Cd4SnO5 (I4) / GGA-PBEsol / formation energy -1.07 eV atom⁻¹
In2Au2Sn3 (I4/mmm, #139) / r²SCAN / formation energy 0.05 eV atom⁻¹
Zn3Al2S5Se (R3, #146) / LDA (remark: doubtful: it includes the strain energy of another functional's geometry) / formation energy -0.96 eV atom⁻¹
Sr2Ti2P2OF2 (I4/mmm, #139) / SevenNet-l3i5 (machine-learned potential) / formation energy -2.40 eV atom⁻¹